[ωB97M-V/SMD//B3LYP-D4 with 12 explicit outer waters plus a DLPNO-CCSD(T) correction found without them] ligand substitution [Al(C2H3O2)2(H2O)4]⁺ + C2H3O2⁻ → [Al(C2H3O2)3(H2O)3] + H2O in aqueous solution, ligand, in any protonation state: acetate (remark: the same calculation in ωB97M-V/SMD missed its lab check; the method's mean absolute error on like measurements is 2.3 log units): log K for binding at 25 °C = 0.0
[HSE06 + Boltzmann transport with a constant mean free path] F6 Hg3 Nb1 [P-31m], cell and coordinates from the r²SCAN meta-GGA (remark: the same calculation in r2SCAN missed its lab check; without dispersion, so weakly bound layers or chains may lie too far apart; the mean Hall coefficient's sign depends on the scattering that is assumed; may not be converged; so anisotropic that a polycrystal's value can lie far from the mean; numerically unsure, as it hardly conducts in one direction): low-field ordinary Hall constant at 295 K for a field applied along the a direction (positive if hole-like) = -1.73 ×10⁻¹⁰ m³/C, weak-field ordinary Hall constant at 295 K for a c-axis field (positive if hole-like) = -2.14 ×10⁻¹⁰ m³/C, orientationally averaged weak-field ordinary Hall coefficient at 295 K = -1.87 ×10⁻¹⁰ m³/C
[HISS] diamond cubic Si, rhenium in an interstitial position (Re(i)), spin-polarized, total moment 0 μB at charge state +1 and 1 μB at charge state 0 (remark: such barriers missed their lab check, and real ones can be far lower): Marcus barrier for electron capture in charge state +1 = 1.74 eV
[rev-vdW-DF2//r2SCAN+rVV10] amorphous HfO2 with 6.7 OH/nm², reaction WF6 → WF5* + F*, 1.19 nm² supercell (remark: r2SCAN+rVV10 missed its lab check on barriers; a higher saddle may lie on the way; one patch of a glass that a learned potential made; other bonds change too): transition-state energy relative to the separated reactants = -1.30 eV
[rev-vdW-DF2] the reaction Ru(cymene)(tmm)(g) + 2 CH3OH(g) → Ru(s) + 7 C2H4(g) + 2 CO(g), cymene: p-cymene, tmm: trimethylenemethane (remark: this method missed its lab check, putting depositions too far uphill): electronic energy change of the reaction, ΔE = 5.27 eV, Gibbs free energy change at 200 °C for gaseous reactants and products each at 1 bar = -0.03 eV, Gibbs free energy change at 300 °C for gaseous reactants and products each at 1 bar = -1.01 eV, Gibbs free energy change at 400 °C for gaseous reactants and products each at 1 bar = -1.97 eV
[rev-vdW-DF2//r2SCAN+rVV10] (0001) surface of β-Si3N4 covered by 6.0 NH2 and 6.0 NH per nm², reaction N-H* + ZrCp(NMe2)3 → N-Zr(C5H5)(NMe2)2* + HNMe2 (first ligand exchange), 1.50 nm² surface cell (remark: r2SCAN+rVV10 missed its lab check on barriers; includes a rearrangement after desorption): overall energy barrier including desorption (largest rise from any state to a later one) = 1.17 eV
[DFT (r2SCAN)] amorphous InGaZnO4 with a low mass density of 5.24 g cm⁻³, O atom (bonded to 2 In and 1 Zn; 2.88 Å from the defect) at interstitial H (charge -1; as a hydroxyl; nearest metals Zn at 2.7 Å, In at 2.7 Å, Ga at 3.0 Å, Ga at 3.1 Å and In at 3.2 Å) (remark: not checked against measurements; a learned potential made the glass; metals trap two of the electrons, and in HSE06 such forms are almost never as stable as charge +1; includes a lasting rearrangement of the glass; without the cell's charged background, about 0.2 eV higher per unit of positive charge; with the core hole its sign may differ): ΔE_B(O 1s, initial state) with respect to the pristine-film O average = -0.49 eV, ΔE_B(O 1s, initial state) with respect to the same site in the defect-free cell = 0.10 eV
[r2SCAN on HSE06 geometries] alpha-quartz SiO2, copper–nitrogen defect pair (Cu(i)–N(O)), -1 charge state, S = 1/2, symmetry close to C1 (remark: this charge is never the stable one): sum of Cu atomic spin populations = 0.31 electrons, sum of N atomic spin populations = 0.04 electrons, sum of O atomic spin populations = 0.41 electrons, sum of Si atomic spin populations = 0.24 electrons
[r2SCAN+rVV10] pseudomorphic Pt/Rh(110): biaxial misfit strain relative to the film's own fcc (110) plane (tensile positive) = -3.5 %
[scalar-relativistic CCSD(T)] isolated neutral C–Cs diatomic system, lowest potential curve found, separated-atom asymptote set to zero (remark: not checked against measurements): interatomic potential at 1 Å = 70.64 eV, interatomic potential at 1.1 Å = 45.40 eV, interatomic potential at 1.2 Å = 28.89 eV, interatomic potential at 1.3 Å = 18.29 eV, interatomic potential at 1.4 Å = 11.54 eV, interatomic potential at 1.5 Å = 7.246 eV
[RPBE//r2SCAN+rVV10] hydroxylated α-Al2O3(0001), with 15.3 bridging OH per nm², after adsorbing 1.5 HF per nm², removal of one surface atom as H2O(g), 1.37 nm² cell (remark: not checked against measurements; a rebuilt layer, which a real surface needn't reach; an upper bound): energy cost of removal at the easiest site found, with any ligands abstracted from the surface = 0.29 eV
[DFT-PBEsol] Ni [Fm-3m], under (111)[11-2] shear, all other stress components relaxed: true shear stress τ at γ = 1.4% = 1.13 GPa, true shear stress τ at γ = 3.5% = 2.65 GPa, true shear stress τ at γ = 7% = 4.54 GPa, true shear stress τ at γ = 10.5% = 5.68 GPa, true shear stress τ at γ = 12.2% = 5.99 GPa, true shear stress τ at γ = 14% = 6.12 GPa
[rev-vdW-DF2] PhEt adsorbed on Mo(111), PhEt: ethylbenzene: ZPE change on adsorption = -0.17 eV, net charge of the adsorbed species by Bader analysis = -1.14 e, ΔWF on adsorption, 1.2 nm² per adsorbate = -0.69 eV, maximum harmonic vibrational wavenumber of the adsorbate = 3023 cm^-1
[B2GP-PLYP-D3(BJ)//ωB97X-D3(BJ)] gas-phase dissociative ionization e⁻ + BMe(NEt2) → B(NEt2)⁺ + CH3 + 2 e⁻ (remark: not checked against measurements): thermodynamic threshold (T = 0 K) = 10.79 eV
[r2SCAN+rVV10] initially bare Al(110), after adsorbing 8.9 Br per nm², 0.90 nm² cell (remark: a rebuilt layer, which a real surface needn't reach; from a provisional projection): mean Br-Al ICOHP for added Br bonded to 1 Al = -6.51 eV, mean bromine–aluminum bond order (ICOBI) for added bromine bound to 1 Al = 0.92
[hybrid DFT (HSE06)] C1 Sb3 Zr5 [P6_3/mcm], cell and coordinates from the r²SCAN meta-GGA: (ρ₀λ)_a, constant mean free path = 35.7 ×10⁻¹⁶ Ω m², resistivity–mean free path product for transport along c, constant-λ approximation = 19.0 ×10⁻¹⁶ Ω m², ρ_0λ from the directionally averaged conductivity in the constant-mean-free-path approximation = 27.6 ×10⁻¹⁶ Ω m²